Relaxed structures from a DFT study of these cases:
- a regular Si-Si bond with added F near the interface of Si4O5N2 on Si(001)
- a regular Si-Si bond near the interface of Si4O5N2 on Si(001)

They can include metastable forms and reference structures, such as a clean host or a free molecule. Learned potentials proposed many of the starting structures, and made any amorphous part.

A periodic cell (FH6N22O54Si154, charge -1), relaxed in HSE06:
237
Lattice="11.5491 0 0 0 11.5491 0 -0.5436 -0.5228 28.8671" pbc="T T T"
O 10.866 7.262 0.125
O 7.84 3.78 0.181
O 0.406 11.322 0.33
O 3.301 11.298 0.36
Si 10.315 11.398 0.529
Si 5.258 3.315 0.642
O 5.145 6.026 0.617
Si 4.946 11.243 0.638
Si 2.216 3.565 0.661
Si 9.358 3.792 0.706
Si 4.571 7.526 0.687
Si 9.438 7.404 0.981
Si 2.276 7.572 1.061
Si 1.851 11.34 1.152
O 5.569 8.077 1.848
Si 9.656 1.749 1.891
Si 5.524 1.517 2.044
Si 5.485 5.174 2.012
Si 9.554 9.541 1.96
Si 1.835 5.51 2.071
Si 1.884 1.825 2.245
Si 9.442 5.518 2.287
Si 5.54 9.662 2.302
Si 1.825 9.413 2.412
Si 7.606 1.706 3.241
Si 7.406 5.582 3.409
Si 7.627 9.636 3.4
Si 11.424 1.829 3.464
Si 3.701 5.549 3.522
Si 11.452 5.565 3.477
Si 11.34 9.436 3.529
Si 3.772 1.722 3.598
Si 3.705 9.553 3.761
Si 7.521 3.63 4.727
Si 7.514 7.586 4.704
Si 7.602 -0.069 4.811
Si 11.386 7.496 4.848
Si 11.397 11.422 4.811
Si 3.73 3.667 4.915
Si 11.408 3.692 4.885
Si 3.724 7.499 4.89
Si 3.677 11.455 5.042
Si 9.42 7.521 6.143
Si 1.781 3.671 6.246
Si 5.672 3.658 6.216
Si 9.431 3.687 6.166
Si 1.768 7.531 6.208
Si 5.666 7.547 6.195
Si 5.685 11.415 6.222
Si 9.493 11.435 6.194
Si 1.708 11.421 6.261
Si 9.435 5.617 7.543
Si 1.744 9.47 7.549
Si 9.46 9.471 7.511
Si 1.746 1.769 7.617
Si 5.647 1.755 7.595
Si 9.471 1.782 7.574
Si 1.77 5.618 7.586
Si 5.669 5.614 7.553
Si 5.641 9.475 7.557
Si 3.701 1.744 8.923
Si 7.554 1.75 8.947
Si 3.721 5.626 8.92
Si 11.372 5.624 8.924
Si 3.676 9.49 8.882
Si 7.558 9.485 8.914
Si 11.377 9.482 8.9
Si -0.167 1.771 8.958
Si 7.551 5.622 8.952
Si -0.16 -0.168 10.311
Si 3.677 -0.173 10.289
Si 7.54 -0.166 10.324
Si -0.16 3.689 10.291
Si 3.701 3.67 10.26
Si 7.536 3.674 10.276
Si -0.158 7.583 10.267
Si 3.679 7.59 10.258
Si 7.547 7.577 10.281
Si 9.452 3.64 11.613
Si 1.785 3.656 11.63
Si 5.612 3.678 11.627
Si 9.479 7.606 11.625
Si 5.599 7.657 11.611
Si 1.776 -0.174 11.686
Si 5.581 -0.164 11.665
Si 9.472 -0.158 11.683
Si 1.76 7.558 11.651
Si 9.496 5.612 12.833
Si 5.548 5.689 12.84
Si 5.573 1.755 13.016
Si 1.766 5.585 12.955
Si 1.755 1.755 13.054
Si 9.454 1.759 13.052
Si 1.811 9.459 13.078
Si 5.626 9.52 13.112
Si 9.459 9.492 13.075
Si 7.527 5.773 14.026
Si -0.203 5.438 14.243
Si 3.704 5.67 14.298
Si -0.175 1.713 14.436
Si 7.49 1.722 14.377
Si 3.68 1.812 14.43
Si -0.144 9.42 14.4
Si 3.719 9.457 14.523
Si 7.565 9.626 14.514
Si 7.336 3.86 15.272
Si -0.12 7.36 15.526
Si 7.537 7.541 15.573
Si 3.614 3.808 15.736
Si -0.185 -0.229 15.805
Si 3.73 -0.1 15.809
Si -0.261 3.617 15.829
Si 3.741 7.466 15.86
Si 7.619 -0.011 16.057
Si 9.065 3.859 16.742
Si 5.627 4.446 16.778
Si 9.486 7.073 16.767
Si 5.788 6.796 16.931
Si 1.694 6.872 16.919
Si 1.743 0.188 17.018
H 1.73 1.688 17.011
Si 1.707 4.368 17.059
Si 5.567 -0.032 17.308
N 9.286 5.424 17.409
Si 9.678 -0.033 17.476
O 8.289 2.755 17.759
O 1.39 7.835 18.219
O 5.345 10.12 18.197
O 6.035 3.951 18.323
N 5.634 1.351 18.42
N 9.754 7.633 18.4
O 9.474 10.228 18.439
O 10.23 1.115 18.542
O 1.979 3.707 18.544
O 6.289 6.983 18.484
Si 6.89 2.599 18.593
Si 9.683 6.011 18.947
Si 1.834 -0.049 19.356
Si 9.378 8.938 19.408
O 11.114 5.453 19.457
Si 4.417 9.949 19.544
N 3.549 -0.096 19.6
O 3.411 8.674 19.561
Si 1.806 8.372 19.68
Si 4.527 1.327 19.788
N 1.034 1.488 19.943
Si 7.128 7.076 19.874
Si 10.86 1.315 20.046
Si 1.911 3.041 20.027
N 7.79 8.679 19.998
N 1.183 9.988 20.039
O 7.394 2.318 20.092
N 8.464 5.934 20.114
N 3.467 2.52 20.571
O 1.344 7.103 20.667
O 10.372 9.022 20.736
O 7.549 -0.292 20.8
Si 0.422 5.71 20.817
O 5.406 9.72 20.794
O 10.608 -0.021 20.903
O 10.145 2.477 20.924
H 6.114 6.856 20.907
O 1.302 4.299 20.957
Si 7.007 9.755 21.061
Si 7.037 1.193 21.225
Si -0.101 10.181 21.174
N 5.358 1.164 21.327
Si 8.982 5.665 21.731
N 10.721 5.893 22.016
H 2.9 0.499 22.068
Si 3.871 1.597 22.074
O 8.624 4.162 22.194
Si 9.237 2.679 22.28
O 7.975 1.665 22.447
O 8.059 6.737 22.516
O 7.294 9.285 22.588
O 0.538 10.35 22.659
O 5.579 7.492 23.34
Si 7.174 7.831 23.306
O 3.947 2.011 23.64
O 10.123 2.46 23.602
Si 10.911 6.174 23.712
H 1.111 4.647 23.756
O 10.771 7.755 24.068
Si 0.983 10.883 24.159
N 0.793 5.442 24.293
O 3.171 8.127 24.323
O 2.487 -0.072 24.356
O 9.575 5.561 24.413
O 0.016 0.548 24.583
H 7.215 4.185 24.626
Si 4.652 7.547 24.668
Si 3.563 1.023 24.922
N 7.777 7.778 24.904
Si 10.454 1.65 24.965
N 6.971 5.106 24.959
N 0.836 9.489 25.132
Si 8.305 6.116 25.266
O 4.52 6.08 25.356
Si 10.867 8.752 25.352
O 4.879 0.248 25.452
Si 2.143 8.485 25.544
O 9.745 9.897 25.465
O 9.19 0.884 25.612
N 5.324 8.628 25.821
Si 1.282 5.517 25.95
O 10.994 2.728 26.024
Si 7.004 8.829 26.046
O 2.984 1.946 26.106
Si 5.666 5.155 26.083
N 7.236 10.54 26.064
O 1.737 7.051 26.176
Si 8.863 11 26.283
O 2.404 4.441 26.358
Si 5.88 -0.112 26.704
F 7.479 3.195 26.676
N 5.044 3.688 26.695
O 10.848 7.889 26.709
O 2.898 9.325 26.683
N 8.815 6.149 26.891
Si 3.392 3.293 26.965
N -0.062 5.223 26.994
Si 4.4 9.062 27.189
Si -0.475 3.594 27.384
O 6.25 5.99 27.379
Si 10.399 6.484 27.391
O 6.387 1.192 27.455
O 7.396 8.34 27.551
Si 6.291 2.822 27.748
Si 7.574 6.749 27.916
N 5.051 10.475 27.899
O 9.223 10.998 27.87
O 4.336 7.847 28.23
O 0.616 2.86 28.31
O 9.753 3.577 28.286
H 1.195 7.259 28.574
N 3.164 3.001 28.677
